When Ga₅Ca₃ (space group Cmcm, orthorhombic) is calculated with HSE06 + spin-orbit coupling, the intrinsic c-axis thermopower at room temperature is 12 μV K⁻¹.

When interstitial Rb in RbYO2 (space group R-3m) (in the growth that favours it most) is calculated with r2SCAN with HSE06 band edges (remark: further charges may be stable), the ΔEf(q = +1) with the Fermi energy at the VBM is 0.92 eV.

We ran r2SCAN shifted to the HSE06 gap on IrRbF₆ (space group P-1, triclinic) and found that its n at 589 nm is 1.29 and its direct absorption coefficient at 589 nm is 9.3 per μm.

When V₄AsPN₂ (space group P-6m2, hexagonal) is calculated with r2SCAN + spin-orbit coupling, the MAE per unit volume is -0.23 MJ/m³ and the E_MCA is -0.033 meV per magnetic atom.

We ran r2SCAN + spin-orbit coupling on Pd₃NiCo (space group P2₁/m, monoclinic) and found that its MAE per unit volume is 0.41 MJ/m³, its E_MCA is 0.085 meV per magnetic atom, its magnetic anisotropy field HK is 1.5 T, its dimensionless magnetic hardness (κ) is 1.07 and its upper limit of the energy product is 88 kJ/m³.

We ran r2SCAN + spin-orbit coupling on Co₄Fe₅ (space group I4/mmm, tetragonal) and found that its MAE per unit volume is 0.41 MJ/m³, its E_MCA is 0.029 meV per magnetic atom, its magnetic anisotropy field HK is 0.42 T, its dimensionless magnetic hardness (κ) is 0.29 and its upper limit of the energy product is 670 kJ/m³.

When Au₃La₃Sb₄ (space group I-43d, cubic) (at 300 K) is calculated with r2SCAN+rVV10, the percentage of lattice thermal conductivity from wave-like tunnelling is 8.

When CsZr₂As₃O₁₂ (space group R-3c, rhombohedral) (at 300 K) is calculated with r²SCAN, the lattice thermal conductivity along the c axis within a single 100 nm grain is 1.6 W m-1 K-1.

When amorphous Sb38S62 is calculated with r2SCAN+rVV10, the mean coordination number is 2.395.

When Ag₃Li₄NaF₁₂ (space group Im-3, cubic) is calculated with r²SCAN, the Dsw is 15 meV Å² and the magnetic exchange stiffness (Aex) is 0.05 pJ/m.

We ran r²SCAN on BaAu4In3 (space group P4/mmm) and found that its Au-site Vzz is 4.76 ×10²¹ V/m² and its Au quadrupolar asymmetry parameter ηQ is 0.81.

We ran r2SCAN with HSE06 band edges on Ho substituting for Mg (Ho(Mg)) in Mg₂SiO₄ (space group Cmc2₁, orthorhombic) (site 4a at 0 0.11 0, in the growth that favours it most) and found that its midgap formation energy is 0.06 eV.

We ran r2SCAN with HSE06 band edges on a Mg self-interstitial (Mgᵢ) in MgLi₂Si (space group P-43m, cubic) (in the growth that favours it most) (remark: further charges may be stable) and found that its ΔEf(q = +2) with the Fermi energy at the VBM is 2.03 eV.

We ran r²SCAN on SnNiPt₂ (space group P4/mmm, tetragonal) and found that its Pt-site Vzz is -17.7 ×10²¹ V/m² and its Pt quadrupolar asymmetry parameter ηQ is 0.42.

As measured, AgAsSe2 (rocksalt (B1), Fm-3m) has a band gap of 0.9 eV. When AgAsSe₂ (space group R-3m, rhombohedral) (on the r2SCAN structure) is calculated with G0W0 and the Wannier-Mott model, for the lowest exciton, which may be dark or indirect (remark: estimated for the indirect exciton, with the direct one at 1.10 eV, and with the binding by the Wannier–Mott model), the theoretical Eg,opt is 0.37 eV.

When HgCaK₂Cl₆ (space group R3, rhombohedral) is calculated with r2SCAN+rVV10, the Hg-site Vzz is 3.14 ×10²¹ V/m² and the Hg quadrupolar asymmetry parameter ηQ is 0.00.